Simulation summary

clean p(2×2)-reconstructed Ge(100) surface with buckled dimers, etch step CH3Cl(g) → CH3 (on 1 Ge) + Cl (on 1 Ge) (CH3Cl breaking its C-Cl bond), in-plane supercell area: 1.28 nm2 / transition-state theory on rev-vdW-DF2//r2SCAN+rVV10 (remark: not checked against measurements) / base-10 logarithm of the forward rate per unoccupied site in s⁻¹, from the gas at 1 Torr, 25 °C: 3.9 / base-10 logarithm of the forward rate per unoccupied site in s⁻¹, from the gas at 1 Torr, 250 °C: 3.1 / base-10 logarithm of the forward rate per unoccupied site in s⁻¹, from the gas at 1 Torr, 600 °C: 2.9 / log10 of the kinetic constant in s⁻¹ for the adsorbed molecule passing over the barrier at 25 °C: 7.7 / log10 of the kinetic constant in s⁻¹ for the adsorbed molecule passing over the barrier at 250 °C: 9.6 / log10 of the kinetic constant in s⁻¹ for the adsorbed molecule passing over the barrier at 600 °C: 10.6
otherwise H-terminated Si(110), reaction PH3(g) → PH2* + H* (dissociative adsorption) at two bonded surface atoms (bare Ge and bare Ge), 1.25 nm² simulation cell / transition-state theory on HSE06-D3(BJ)//r2SCAN+rVV10 (remark: r2SCAN+rVV10 missed its lab check on barriers) / log10 of the rate in s⁻¹ per unoccupied site for gas-phase reactant at 1 Torr crossing the barrier at 400 °C: 3.0 / log10 of the rate in s⁻¹ per unoccupied site for gas-phase reactant at 1 Torr crossing the barrier at 600 °C: 2.8 / log10 of the rate in s⁻¹ per unoccupied site for gas-phase reactant at 1 Torr crossing the barrier at 800 °C: 2.8 / log10 of the rate in s⁻¹ per unoccupied site for gas-phase reactant at 1 Torr crossing the barrier at 1000 °C: 2.8 / log10[k(400 °C)/s⁻¹], starting from the adsorbed state: 6.4 / log10[k(600 °C)/s⁻¹], starting from the adsorbed state: 7.7
α-quartz SiO2(10-10) with 7.6 vicinal silanols per nm², reaction O-H* + HfCl4 → O-HfCl3* + HCl (first ligand exchange), 1.31 nm² simulation cell / transition-state theory on HSE06-D3(BJ)//r2SCAN+rVV10 (remark: r2SCAN+rVV10 missed its lab check on barriers; a lower path may exist) / log10 of the rate in s⁻¹ per unoccupied site for gas-phase reactant at 1 Torr crossing the barrier at 300 °C: 4.4 / log10 of the rate in s⁻¹ per unoccupied site for gas-phase reactant at 1 Torr crossing the barrier at 400 °C: 4.0 / log10[k(100 °C)/s⁻¹], starting from the adsorbed state: 4.1 / log10[k(200 °C)/s⁻¹], starting from the adsorbed state: 6.1 / log10[k(300 °C)/s⁻¹], starting from the adsorbed state: 7.4 / log10[k(400 °C)/s⁻¹], starting from the adsorbed state: 8.3
Si(100)-(2×1), with one Cl on each dimer atom, etch step Cl2(g) → Cl (held as an anion, near the surface but with no covalent bond to it) + Cl (on the site's own Si and its neighbour Si), with the surface's Si-Si (the named bond) parted (the first reaction of Cl2 near the Si-Si dimer bond of (*Si)2(*SiCl)SiCl), 1.18 nm² cell / transition-state theory on HSE06-D3(BJ)//r2SCAN+rVV10 with a ωB97M-V cluster correction (remark: r2SCAN+rVV10 missed its lab check on barriers; another bond may react more easily) / base-10 logarithm of the forward rate per unoccupied site in s⁻¹, from the gas at 1 Torr, 25 °C: -11.8 / base-10 logarithm of the forward rate per unoccupied site in s⁻¹, from the gas at 1 Torr, 250 °C: -5.7 / base-10 logarithm of the forward rate per unoccupied site in s⁻¹, from the gas at 1 Torr, 600 °C: -2.3 / log10 of the kinetic constant in s⁻¹ for the adsorbed molecule passing over the barrier at 25 °C: -4.9 / log10 of the kinetic constant in s⁻¹ for the adsorbed molecule passing over the barrier at 250 °C: 2.1